Computed values

Compound  Symmetry  System  Functional  Remark  Result
Sr2CaPbTe4  P2/m  neutral Pb vacancy, 32-atom cell  DFT-r2SCAN  doubtful: the moment doesn't fit the electron count, so bands are partly filled on this k-mesh  net spin moment of the cell 1.623 μB; largest spin moment on one atom 0.107 μB
Fr2CdSe2  Ibam  neutral Cd vacancy, 30-atom cell  DFT-PBEsol  -  net spin moment of the cell 2 μB; largest spin moment on one atom 0.223 μB
CaGe2O5  P-1  Cr(Ca), 1 out of 4  r²SCAN+rVV10  -  net spin moment of the cell 4 μB; largest spin moment on one atom 3.301 μB
H4NI  P4/nmm  Vac(H)^×, supercell size: 48 atoms  rVV10  -  net spin moment of the cell 1 μB; largest spin moment on one atom 0.331 μB
MnBi2Se4  I41/amd  neutral H interstitial, 28-atom cell  DFT-r2SCAN  -  net spin moment of the cell 1 μB; largest spin moment on one atom 4.275 μB
Pb3Zr2TiO9  Cm  Bi substituting for Pb (7-fold site), 1 in 9  DFT (LDA)  doubtful: the moment doesn't fit the electron count, so bands are partly filled on this k-mesh  net spin moment of the cell 0.667 μB; largest spin moment on one atom 0.367 μB
BaCa2Br6  P-31m  Vac(Br)^×, supercell size: 27 atoms  DFT-r2SCAN  -  net spin moment of the cell 1 μB; largest spin moment on one atom 0.072 μB
Ba4Au2AsP  P2/m  neutral As vacancy, 32-atom cell  DFT-r2SCAN  doubtful  net spin moment of the cell 0.321 μB; largest spin moment on one atom 0.031 μB
NaCaCrH6  F-43m  Vac(Cr)^×, supercell size: 36 atoms  rMS-RPBEl  -  net spin moment of the cell 8 μB; largest spin moment on one atom 2.678 μB
ordered Cd0.6Hg0.4Se  R3m  Cu(Cd) (site 3 of 3), 8.33% Cu doping  DFT-r2SCAN  doubtful  net spin moment of the cell 0.487 μB; largest spin moment on one atom 0.153 μB
tiemannite (mercury selenide)  -  W(Hg), 1 out of 16  DFT-r2SCAN  doubtful: the moment doesn't fit the electron count, so bands are partly filled on this k-mesh  net spin moment of the cell 1.407 μB; largest spin moment on one atom 0.923 μB
Li2ZnGeSe4  Pc  Ni substituting for Li (site 1 of 2), 1 in 8  r²SCAN+rVV10  -  net spin moment of the cell 1 μB; largest spin moment on one atom 0.941 μB
Sn3Br2I4  P-3m1  Li(i)^×, supercell size: 36 atoms  DFT-r2SCAN  doubtful  net spin moment of the cell 0.333 μB; largest spin moment on one atom 0.058 μB
Bi2Se3O10  C2/c  Mg(Bi), 1 out of 4  DFT-r2SCAN  -  net spin moment of the cell 1 μB; largest spin moment on one atom 0.202 μB
SrLaFeSnO6  Pc  Vac(O)^× (site 4 of 6), supercell size: 40 atoms  DFT-r2SCAN  not the ground state  net spin moment of the cell 20 μB; largest spin moment on one atom 4.015 μB
NaO (sodium peroxide)  Cmce  Vac(Na)^×, supercell size: 32 atoms  DFT-PBEsol  -  net spin moment of the cell 0.984 μB; largest spin moment on one atom 0.107 μB
wolframite-type NiMoO4  P2/c  Cd substituting for Ni, 1 in 4  DFT-r2SCAN  not the ground state  net spin moment of the cell 6 μB; largest spin moment on one atom 1.669 μB
delafossite AgInO2  R-3m  Au substituting for In, 1 in 7  PBEsol+SOC  doubtful: the moment doesn't fit the electron count, so bands are partly filled on this k-mesh  net spin moment of the cell 1.882 μB; largest spin moment on one atom 0.734 μB; largest orbital moment on one atom, in size 0.279 μB
CsSc2F7  Cmmm  neutral F vacancy (site 2 of 3), 30-atom cell  DFT-PBEsol  -  net spin moment of the cell 1 μB; largest spin moment on one atom 0.129 μB
LiUO3  R3c  Na substituting for Li, 1 in 8  PBEsol+U  -  net spin moment of the cell 8 μB; largest spin moment on one atom 0.875 μB
corundum-type gallium(III) oxide  -  Cu(Ga), 1 out of 16  MGGAC  -  net spin moment of the cell 2.004 μB; largest spin moment on one atom 1.039 μB
TaCo7  Fm-3m  Mo(Ta), 1 out of 4  BEEF-vdW  doubtful  net spin moment of the cell 34.83 μB
H6AlO4I  C2/c  Hg(Al), 1 out of 4  DFT-PBEsol  -  net spin moment of the cell 1 μB; largest spin moment on one atom 0.215 μB
ordered In0.25Al0.75P0.75Sb0.25  R3m  Zn(Al) (next to 4 P), 1 out of 12  DFT (LDA)  doubtful: the moment doesn't fit the electron count, so bands are partly filled on this k-mesh  net spin moment of the cell 0.538 μB; largest spin moment on one atom 0.105 μB
orthorhombic SiS2  Ibam  V substituting for Si, 1 in 12  DFT (LDA)  -  net spin moment of the cell 1 μB; largest spin moment on one atom 1.111 μB
L12 VPt3  -  Nb(Pt), 1 out of 24  DFT-r2SCAN  doubtful  net spin moment of the cell 12.43 μB
beta-magnesium molybdate  -  Ge(O) (site 2 of 5), 1 out of 32  DFT (LDA)  -  net spin moment of the cell 2 μB; largest spin moment on one atom 0.863 μB
orthorhombic CuGeO3  Pmma  Nb substituting for Ge, 1 in 6  DFT-r2SCAN  not the ground state  net spin moment of the cell 5 μB; largest spin moment on one atom 0.646 μB
WAlO4  C2/m  Pb(Al), 1 out of 6  optB88-vdW  -  net spin moment of the cell 1 μB; largest spin moment on one atom 0.805 μB
ScOCl (scandium oxychloride)  -  Te(Cl) in a sheet, 1 out of 8  DFT-r2SCAN  -  net spin moment of the cell 1 μB; largest spin moment on one atom 0.606 μB
chalcopyrite silver thiogallate  -  Sc(Ag), 1 out of 16  LC-ωPBE  doubtful: a hybrid seldom loses a moment, so this one has probably kept a false state from its start  net spin moment of the cell 0.000 μB; largest spin moment on one atom 0.741 μB
ordered In0.5Al0.5P0.5Sb0.5  Pmm2  Cd(In) (site 3 of 3), 1 out of 6  DFT-r2SCAN  doubtful  net spin moment of the cell 0.320 μB; largest spin moment on one atom 0.058 μB